formula; system; method; remark; result
amorphous oxide of In and Ga in the atomic ratio 1:5; "O atom (bonded to 3 Ga; 2.83 Å from the defect) at an O vacancy holding two H (charge +2; as one H on metal and a hydroxyl; the missing O was bonded to 3 Ga; nearest metals Ga at 2.0 Å, Ga at 2.2 Å, Ga at 2.6 Å, Ga at 3.2 Å and Ga at 3.4 Å)"; r²SCAN; "not checked against measurements; a learned potential made the glass; without the cell's charged background, about 0.2 eV higher per unit of positive charge; with the core hole its sign may differ"; "initial-state O 1s binding-energy shift (relative to its element's mean in the defect-free film) 0.19 eV; initial-state O 1s binding-energy shift (relative to the same atom without the defect) 0.01 eV"
Na-In co-doped wurtzite ZnO with 8.33% Na and 8.33% In on the cation sites; stress-free, one quasi-random Zn40Na4In4O48 cell; r²SCAN+rVV10; -; "volume per cation site 24.43 Å³; c/a ratio 1.588; mean internal parameter u 0.3855"